| Compound | Symmetry | Case | Functional | Remark | Result |
|---|---|---|---|---|---|
| NiOS₂Sr | No. 63 | - | r2SCAN+rVV10 | - | density of states within about 0.2 eV of the Fermi level 0.440 states/eV per atom |
| rocksalt tantalum monocarbide | No. 225 | under biaxial strain of -3.6% in the (111) plane, other dimensions fixed | r2SCAN meta-GGA | - | density of states within about 0.2 eV of the Fermi level 0.274 states/eV per atom; mean Fermi velocity 10.64 10⁵ m/s; energy relative to the unstrained cell 79.66 meV/atom; mean in-plane stress, positive in tension -34.59 GPa |
| Re₂S₅SnTe | No. 156 | - | r2SCAN+D3(BJ) | - | density of states within about 0.2 eV of the Fermi level 0.551 states/eV per atom |
| SnTi₃ | No. 63 | +1.12% [100]/[010] shear strain | DFT (PBEsol) | - | density of states within about 0.2 eV of the Fermi level 0.963 states/eV per atom; energy relative to the unstrained cell 0.261 meV/atom; shear stress 0.423 GPa |
| OS₂Sc₂ | No. 129 | under biaxial strain of +1.2% in the (001) plane | TM | - | density of states within about 0.2 eV of the Fermi level 0.184 states/eV per atom; energy relative to the unstrained cell 2.823 meV/atom; mean in-plane stress, positive in tension 2.554 GPa |
| CGa₂V₆ | No. 139 | under biaxial strain of -1.5% in the (100) plane | r2SCAN meta-GGA | doubtful: the cells may differ in a second way, such as a distortion that only some of them made, so their differences needn't come from the stated change | density of states within about 0.2 eV of the Fermi level 0.638 states/eV per atom; energy relative to the unstrained cell -1.860 meV/atom; mean in-plane stress, positive in tension -0.782 GPa |
| GdCdGa | P63/mmc | on the lattice of GdZnGa | SCAN+rVV10 | - | density of states within about 0.2 eV of the Fermi level 0.408 states/eV per atom; spin polarisation near the Fermi level -2.19 %; largest spin moment on one atom 7.024 μB |
| MoSe₂ (molybdenum diselenide) | No. 11 | under biaxial strain of -3.6% in the (001) plane, other dimensions fixed | HSE06+D3(BJ) | - | density of states within about 0.2 eV of the Fermi level 0.109 states/eV per atom |
| N₂TeU₂ | No. 139 | +1.8% [100]/[001] shear strain | BEEF-vdW | - | density of states within about 0.2 eV of the Fermi level 1.196 states/eV per atom; spin polarisation near the Fermi level 99.91 %; largest spin moment on one atom 1.952 μB |
| rocksalt scandium antimonide | No. 225 | - | r2SCAN-L | - | density of states within about 0.2 eV of the Fermi level 0.154 states/eV per atom; mean Fermi velocity 6.379 10⁵ m/s |
| Ti2WMoC4 | C2/m | - | rMS-RPBEl | - | density of states within about 0.2 eV of the Fermi level 0.316 states/eV per atom |
| SrAuSi2 | Cmcm | - | rev-vdW-DF2 | - | density of states within about 0.2 eV of the Fermi level 0.376 states/eV per atom |
| PbZnTe2 | P4/mmm | - | PBEsol+D3(BJ) | - | density of states within about 0.2 eV of the Fermi level 0.306 states/eV per atom; mean Fermi velocity 5.604 10⁵ m/s |
| Ag₇Zn₃ | No. 12 | - | optB88-vdW | - | density of states within about 0.2 eV of the Fermi level 0.246 states/eV per atom |
| CoFeNiPt | No. 47 | under biaxial strain of +1% in the (001) plane | r2SCAN meta-GGA | - | density of states within about 0.2 eV of the Fermi level 0.510 states/eV per atom; spin polarisation near the Fermi level -44.07 %; largest spin moment on one atom 3.147 μB |
| YSe (yttrium monoselenide) | No. 225 | in the unit cell of YS | v2-sregTM | - | density of states within about 0.2 eV of the Fermi level 0.430 states/eV per atom; mean Fermi velocity 9.469 10⁵ m/s |
| Mo₃Nb₃W₂ | No. 71 | under biaxial strain of +2% in the (001) plane, other dimensions fixed | HSE06 hybrid DFT | - | density of states within about 0.2 eV of the Fermi level 0.407 states/eV per atom; energy relative to the unstrained cell 22.56 meV/atom; mean in-plane stress, positive in tension 10.59 GPa |
| Ag5Sn | R32 | - | HSE06 hybrid DFT | - | density of states within about 0.2 eV of the Fermi level 0.241 states/eV per atom |
| NbC (niobium monocarbide) | No. 187 | - | HSE06 hybrid DFT | - | density of states within about 0.2 eV of the Fermi level 0.604 states/eV per atom |
| TaTiW₄ | No. 216 | - | WC | - | density of states within about 0.2 eV of the Fermi level 0.538 states/eV per atom |
| Ge2SnSiP4 | I-4 | - | MS0 | - | density of states within about 0.2 eV of the Fermi level 0.338 states/eV per atom |
| AlLa₂Rh₃ | No. 166 | - | DFT (PBEsol) | - | density of states within about 0.2 eV of the Fermi level 0.401 states/eV per atom; shear modulus (Hill average) 44.57 GPa; Young's modulus (Hill average) 119.5 GPa; elastic constant C11 202.3 GPa; elastic constant C12 60.54 GPa; elastic constant C13 93.72 GPa |
| Al₃Co₄Ni | No. 99 | +3.38% [001]/[100] shear strain | WC | - | density of states within about 0.2 eV of the Fermi level 0.589 states/eV per atom; spin polarisation near the Fermi level -25.05 %; largest spin moment on one atom 1.753 μB |
| AlCrPt | No. 194 | - | DFT-LDA | not the ground state | density of states within about 0.2 eV of the Fermi level 0.755 states/eV per atom; spin polarisation near the Fermi level 10.49 %; largest spin moment on one atom 2.640 μB |